With HSEsol, we obtain for the (010) surface of La2MnNiO6 [P21/c] (10.8 Å film) (remark: doubtful: it includes the strain energy of another functional's geometry) a surface energy per unit area of 1.45 J/m^2.
With LDA, we obtain for a (1 0 1)-oriented tetragonal SrGaAlSe4 surface [P4/nbm, No. 125] (t_film = 12.0 Å) (remark: doubtful: it includes the strain energy of another functional's geometry) a surface energy per unit area of 0.69 J/m^2.
With PBEsol+SOC, we obtain for the (11-20) surface of Co3Ni2 [R-3m] (3.7 Å film) a surface energy per unit area of 2.80 J/m^2.
Calculations on the (101) surface of Ti3WIr2 [P4/mmm] (8.8 Å film) with HSE06 (remark: doubtful: it includes the strain energy of another functional's geometry) yield a surface energy per unit area of 3.07 J/m^2.
Calculations on the (100) surface of CoPt3Ni2 [C2/m] (19.4 Å film) with GGA-PBEsol yield a surface energy per unit area of 1.93 J/m^2.
Calculations on a (1 0 0)-oriented tetragonal Sc2InN3 surface [P4/nmm, No. 129] (t_film = 9.6 Å) with SevenNet-0 (machine-learned potential) yield a surface energy per unit area of 1.80 J/m^2.
Calculations on the (110) surface of RbTlS [C2/m] (8.4 Å film) with LDA (remark: doubtful: it includes the strain energy of another functional's geometry) yield a surface energy per unit area of 0.34 J/m^2.
Calculations on a (1 0 0)-oriented orthorhombic Au5Ag2Al surface [Pbam, No. 55] (t_film = 14.0 Å) with HSE06 (remark: doubtful: it includes the strain energy of another functional's geometry) yield a surface energy per unit area of 0.94 J/m^2.
Calculations on a (1 1 0)-oriented tetragonal TaNb4CN4 surface [I4mm, No. 107] (t_film = 6.6 Å) with SevenNet-l3i5 (machine-learned potential) yield a surface energy per unit area of 1.03 J/m^2.
Calculations on a (10-10)-oriented trigonal Ag5Cu4 surface [P31m, No. 157] (t_film = 16.5 Å) with r²SCAN+D3(BJ) yield a surface energy per unit area of 1.56 J/m^2.
With r²SCAN, we obtain for a (11-20)-oriented rhombohedral Cr2ZnC surface [R-3m, No. 166] (t_film = 8.4 Å) a surface energy per unit area of 1.74 J/m^2.
With vdW-DF3-opt2, we obtain for a (0 1 0)-oriented monoclinic Sr2PdGe2 surface [C2/m, No. 12] (t_film = 8.8 Å) (remark: doubtful: it includes the strain energy of another functional's geometry) a surface energy per unit area of 0.91 J/m^2.
Calculations on a (0 0 1)-oriented tetragonal Al2MoO6 surface [P4_2/mnm, No. 136] (t_film = 4.3 Å) with HSE06 yield a surface energy per unit area of 1.89 J/m^2.
Calculations on a (1 1 0)-oriented zircon-type ScAsO4 surface (t_film = 9.5 Å) with r²SCAN yield a surface energy per unit area of 0.97 J/m^2.
With GGA-PBEsol, we obtain for a (1 0 0)-oriented orthorhombic Zr5In surface [Cmmm, No. 65] (t_film = 6.6 Å) a surface energy per unit area of 1.71 J/m^2.
Calculations on a (1 1 0)-oriented cubic LiTl surface [Pm-3m, No. 221] (t_film = 7.2 Å) with HSE06 (remark: doubtful: it includes the strain energy of another functional's geometry) yield a surface energy per unit area of 0.54 J/m^2.